r2SCAN run on Hf4Mn (I4/m, No. 87) finished: plasma frequency = 3.26 eV, rms Fermi velocity = 3.13 ×10⁵ m/s, resistivity times mean free path = 15.6 ×10⁻¹⁶ Ω m², lowest plasma frequency = 2.75 eV, highest plasma frequency = 4.10 eV, resistivity times mean free path along best axis = 10.3 ×10⁻¹⁶ Ω m²
r2SCAN+rVV10 run on KTlAg2Br6 (R3, No. 146) finished: mean electron effective mass = 0.53 electron masses
HSE06+SOC run on AgCuHgGeSe4 (I-4, No. 82) finished: mean electron effective mass = 0.07 electron masses
r2SCAN run on KCu2TaS4 (Ama2, No. 40) finished: mean electron effective mass = 2.00 electron masses
r2SCAN+rVV10 run on BaPtSb (P6_3/mmc, No. 194) finished: electrons per atom (filled shells, Ba 5p) = 6.0, band centre from the Fermi level (filled shells, Ba 5p) = -13.24 eV, electrons per atom (filled shells, Pt 5d) = 9.3, band centre from the Fermi level (filled shells, Pt 5d) = -2.71 eV, electrons per atom (filled shells, Sb 5s) = 1.7, band centre from the Fermi level (filled shells, Sb 5s) = -9.31 eV
HSE06 run on FeTaMoO6 (P4_2nm, No. 102) finished: calculated least direct gap = 1.39 eV
r2SCAN+rVV10 run on SrSb (P-62m, No. 189) finished: bulk modulus = 36 GPa
r2SCAN run on Zn(H2PO2)2·H2O (P21/c) finished: mean electron effective mass = 1.50 electron masses
r2SCAN run on TiFeRhSn (F-43m, No. 216) finished: mean Bader charge (Ti) = 1.38 e, mean Bader charge (Fe) = -0.25 e, mean Bader charge (Rh) = -1.24 e, mean Bader charge (Sn) = 0.11 e
r2SCAN+U run on NaGaUCl6 (P-31c) finished: energy above hull = 121 meV/atom, density = 3.31 g/cm³
r2SCAN+rVV10 run on C12H8ClNO5S (P-1, No. 2) finished: quadrupole coupling size (S) = 13.4 MHz, highest NQR line (S) = 6.71 MHz, field gradient Vzz (Cl) = 35.7 ×10²¹ V/m², field gradient's asymmetry (Cl) = 0.14, quadrupole coupling size (Cl) = 70.6 MHz, highest NQR line (Cl) = 35.4 MHz
r2SCAN+rVV10 run on ordered LaSb0.5P0.5 (P4/mmm, No. 123) finished: states at the Fermi level = 0.038 per eV per atom
r2SCAN run on CaY3Mg4 (P4/mmm, No. 123) finished: absorption of a small sphere in water (400 to 700 nm) = 23 μm²/μm³, absorption of a small sphere in water (700 to 1350 nm) = 8.2 μm²/μm³
r2SCAN run on ZnCm6Si2S14 (P3, No. 143) finished: field gradient Vzz (Zn) = 0.26 ×10²¹ V/m², field gradient's asymmetry (Zn) = 0.00, quadrupole coupling size (Zn) = 0.779 MHz, highest NQR line (Zn) = 0.234 MHz
r2SCAN run on La3Ga4Al2 (C2/m, No. 12) finished: reflectance (450 nm) = 48 %, reflectance (550 nm) = 45 %, reflectance (633 nm) = 45 %, reflectance (650 nm) = 46 %
r2SCAN run on CoTi4Se8 (C2/m) finished: formation energy = -1.20 eV per atom